Calculated properties

NbV3Fe4Sb4 in No. 215 | DFT-HSE06 (remark: doubtful: it includes the strain energy of another functional's geometry) | energy of mixing from NbFeSb and VFeSb in the F-43m structure: 11.19 meV/atom
NbVFe2Sb2 in P-4m2 | PBEsol+U | energy of mixing from NbFeSb and VFeSb in the F-43m structure: 9.109 meV/atom